| Compound | Case | Theory | Recoil atom kinetic energy after 3.98 fs [eV] | Recoil atom kinetic energy after 5.36 fs [eV] | Recoil atom kinetic energy after 8.24 fs [eV] | Recoil atom kinetic energy after 13.16 fs [eV] | Recoil atom kinetic energy after 19.18 fs [eV] | Recoil atom kinetic energy after 26.4 fs [eV] |
|---|---|---|---|---|---|---|---|---|
| tungsten disulphide | S knock-on, 2H polytype, 3-fold W-coordinated, 150-atom supercell at 0 K, r2SCAN+rVV10 lattice constants, recoil along [-0.18 -0.82 1 0.12], 50° from the nearest bond direction, impact parameter 0.8 Å to the W atom 3.9 Å ahead, single trajectory at a 11.9 eV recoil | r²SCAN molecular dynamics | 11.13 | 10.52 | 8.86 | 5.99 | 4.08 | 2.86 |